| Formula | Space group | Theory | Maximum volumetric magnetic entropy change for a field change of 5 T [mJ/(cm³ K)] | Peak magnitude of ΔS_M for μ₀ΔH = 5 T [J/(kg K)] |
|---|---|---|---|---|
| Al1 O3 V1 | R3c, No. 161 | classical Monte Carlo in a field (on HSE06's couplings and r²SCAN+U's moments) | 66 | 14.8 |